Computed values

## gas-phase dissociative electron attachment e⁻ + B(CH2Ph)Cl2 → B(CH2Ph)Cl⁻ + Cl
B2GP-PLYP-D3(BJ)//ωB97X-D3(BJ) results
remark: not checked against measurements
thermochemical threshold energy at 0 K: 4.44 eV